Simulation summary

We ran DFT-PBEsol on Y3CuSnS7 (P63) (+2% biaxial strain in the (0001) plane) and found that its calculated bandgap is 1.75 eV.
We ran DFT-HSE06 on Zn2Al (Fm-3m) and found that its calculated bandgap is 0.00 eV.
When orthorhombic SiS2 (Ibam) (-2.25% uniaxial strain along [010]) is calculated with DD-PBE0, the calculated bandgap is 4.49 eV.
When ScAuAg (I4mm) is calculated with DFT (LDA), the calculated bandgap is 0.00 eV.
We ran DFT-r2SCAN on MgBeCd4Se2Te4 (C2) (+1% uniaxial strain along [010]) and found that its calculated bandgap is 1.40 eV.
We ran DFT-HSE06 on Ta5V (Cmmm) and found that its calculated bandgap is 0.00 eV.
We ran optPBE-vdW on SrPbCu2O2Te2 (P3m1) and found that its calculated bandgap is 0.00 eV.
When CN (Pnnm) (+0.5% biaxial strain in the (010) plane) is calculated with DD-r2SCANH, the calculated bandgap is 5.61 eV.
We ran DFT (LDA) on RuIr (P3m1) and found that its calculated bandgap is 0.00 eV.
We ran DFT-HSE06 on In2AlNP2 (I-4m2) (on the lattice of In2AlNAs2) and found that its calculated bandgap is 0.58 eV.
We ran DFT-r2SCAN on ScMgPt2Al (I-4m2) and found that its calculated bandgap is 0.00 eV.
We ran DFT (LDA) on HfZr2As4 (I-42d) and found that its calculated bandgap is 0.00 eV.
We ran DFT (LDA) on MgPt5 (Cmmm) and found that its calculated bandgap is 0.00 eV.
When In7Sn2 (P-31m) (+1.6% biaxial strain in the (11-20) plane) is calculated with HSE12s, the calculated bandgap is 0.00 eV.
We ran DFT-HSE06 on PbCl2 (plumbous chloride) (P21/m) (+1.5% biaxial strain in the (100) plane) and found that its calculated bandgap is 4.39 eV. Experiment gives unstrained PbCl2 (orthorhombic, Pnma) a band gap of 4.88 eV (298 K).
We ran DFT-r2SCAN on SrBeAsH (P3m1) and found that its calculated bandgap is 1.86 eV.
When Cu6InSb (P-6m2) is calculated with MS2, the calculated bandgap is 0.00 eV.
When MnAl (manganese aluminum) (Pm-3m) (+2% biaxial strain in the (111) plane) is calculated with DFT (LDA), the calculated bandgap is 0.00 eV.
We ran LC-ωPBE on Rb2SrCdCl6 (Fm-3m) and found that its calculated bandgap is 11.06 eV.
When wurtzite-kesterite AZTS (+1.5% biaxial strain in the (001) plane, other dimensions held) is calculated with DFT-r2SCAN, the calculated bandgap is 1.05 eV.
We ran DFT-HSE06 on BaSr2SiO5 (Fmmm) and found that its calculated bandgap is 4.91 eV.
When HfTiGeSi3 (C2) is calculated with r2SCAN-L, the calculated bandgap is 0.00 eV.
We ran ωB97X on half-Heusler TiPtGe (F-43m) (at 6 GPa) and found that its calculated bandgap is 5.77 eV.
We ran DFT-HSE06 on La2Zr2O5Te2 (I4/mmm) (at 6 GPa) and found that its calculated bandgap is 1.50 eV.